r²SCAN predicts that Co₃Fe₅B₄ in Cm has a lattice constant a of 7.130 Å, a lattice constant b of 4.189 Å and a lattice constant c of 7.169 Å.
r²SCAN predicts that Li substituting for Nb (3-fold site) in Ba5Nb4O15 in P-3m1 (1 in 4) has a lattice constant a of 5.799 Å, a lattice constant c of 12.10 Å and a change in volume per atom of 1.947 %.
r²SCAN predicts that Ta_Nb (site 2 of 2) in Mo₃Nb₂HfN₆ in P312 (sublattice concentration 1/6) has a lattice constant a of 5.039 Å, a lattice constant c of 5.759 Å, a mean distance from the doped site to its 6 nearest neighbours of 2.196 Å and a change in volume per atom of -0.011 %.
r²SCAN predicts that TaRuFeAl in F-43m has a lattice constant a of 6.023 Å.